First-principles data

alumina (Al2O3) [No. 14], (010)-oriented surface, d_slab = 12.0 Å by rSCAN → electron affinity 3.7 eV; vs observed: Al2O3 (phase not stated): electron affinity 1.35 eV
barium trisulfide (BaS3) [No. 41], (100)-oriented surface, d_slab = 13.7 Å by DFT-LDA → electron affinity 3.5 eV
ordered Sr0.5Ca0.5AgAs [No. 164], (11-20)-oriented surface, d_slab = 8.9 Å by GGA-PBEsol → electron affinity 3.5 eV
GdTlTe2 [No. 166], (11-20)-oriented surface, d_slab = 8.8 Å by r²SCAN → electron affinity 3.4 eV
ordered Hf0.75Ti0.25S0.5Se1.5 [No. 5], isolated sheet, layer count 1 by DFT-LDA → electron affinity 5.6 eV
Cd3S2Te [P3m1], (11-20) surface, 4.3 Å film by r²SCAN → electron affinity 3.5 eV
YGe2NbO6 [Amm2], (010) surface, 12.4 Å film by HSE → electron affinity 2.9 eV
CsTlTeSe2 [No. 12], (010)-oriented surface, d_slab = 5.4 Å by r²SCAN → electron affinity 2.5 eV